DFT results

## otherwise H-covered Si(111), band of the antisymmetric deformation of GeH3 bonded to Si (2 modes per cell) at the reacting site after the step GeH4(g) → GeH3* + H* (at two neighbouring top atoms (bare Si and bare Si)), 1.2 nm² cell
r2SCAN+rVV10 results
remark: not checked against measurements; this method's intensities are noisy on Si and Ge, and weak ones by twofold or more; the product may have lower forms
infrared band strength per cell for out-of-plane polarisation: 0.0 km/mol

## α-cristobalite SiO2(101) with 4.9 single silanols per nm², band of the O-H stretch of hydrogen-bonded OH bonded to Si (one mode per cell) at the reacting site after the step O-HfCl3* + NH3 → O-HfCl2(NH2)* + HCl (earlier: HfCl4 binds at O-H and loses Cl as HCl), 1.6 nm² cell
rev-vdW-DF2 results
remark: not checked against measurements; the product may have lower forms
infrared band strength per cell for out-of-plane polarisation: 330 km/mol

## hydroxylated α-Al2O3(0001) with a bridging OH density of 15.3 nm⁻², band of the antisymmetric deformation of CH3 bonded to N (mixed with the antisymmetric deformation of CH3 bonded to Si; 4 modes per cell) at the reacting site after the step O-H* + SiMe2(NMe2)2 → O-SiMe2(NMe2)* + HNMe2, 1.4 nm² cell
DFT (PBEsol) results
remark: not checked against measurements; the product may have lower forms; rough, from few k-points
I_IR per cell (in-plane, x + y): 42 km/mol

## H/Si0.5Ge0.5(100)-(2×1) with two H per dimer (one on each atom), band of the Ge-H stretch of GeH bonded to Ge and two Si (2 modes per cell), 1.2 nm² cell
r2SCAN+rVV10 results
remark: not checked against measurements; this method's intensities are noisy on Si and Ge, and weak ones by twofold or more; one random arrangement of the alloy
infrared band strength per cell for out-of-plane polarisation: 21 km/mol